| Crystal | Symmetry | Case | Theory | Remark | Result |
|---|---|---|---|---|---|
| AlCu | C2/m | 0.2 at.% excess Cu, cell with β = 125° | RPBE + dilute-defect thermodynamics | the same calculation in r2SCAN missed its lab check on diffusion in compounds | effective activation energy of Al vacancy diffusion along the c axis at 300 °C (formation + migration) 1.46 eV; effective activation energy of Cu vacancy diffusion along the c axis at 300 °C (formation + migration) 1.65 eV; effective activation energy of Al interstitial diffusion along the c axis at 300 °C (formation + migration) 2.00 eV; effective activation energy of Cu interstitial diffusion along the c axis at 300 °C (formation + migration) 1.62 eV |
| AlPd | P2$_{1}$3 | 0.2 at.% excess Al | RPBE + dilute-defect thermodynamics | the same calculation in r2SCAN missed its lab check on diffusion in compounds | E$_{a}$,eff(V_Al, 300 °C), formation plus migration 3.22 eV; E$_{a}$,eff(V_Pd, 300 °C), formation plus migration 2.51 eV; E$_{a}$ = E$_{f}$ + E$_{m}$ for diffusion mediated by Al antisite-vacancy pairs at 300 °C, effective value 2.55 eV; E$_{a}$ = E$_{f}$ + E$_{m}$ for diffusion mediated by Pd antisite-vacancy pairs at 300 °C, effective value 5.98 eV; total effective activation energy for diffusion by vacancy pairs (divacancies) at 300 °C, formation plus migration 3.58 eV; effective activation energy for diffusion via the Al interstitial at 300 °C (formation + migration) 2.80 eV |